{"compound": "rhombohedral yttrium oxide fluoride", "system": "chromium dopant on an yttrium site", "method": "r2SCAN with HSE06 band edges", "remark": "this method missed its lab check on levels", "ZPL (e⁻ capture at q = +1) [eV]": 3.55, "lattice relaxation energy for electron capture by the +1 charge state [eV]": 1.72, "⟨ħω⟩ (e⁻ capture, initial q = +1) [meV]": 72, "HR factor S, lower limit (e⁻ capture, charge state +1)": 24.1, "classical barrier for electron capture by multiphonon emission at a center of charge +1 [eV]": 0.48, "luminescence band width at 300 K for capture of an electron by the defect with charge +1 [eV]": 0.88}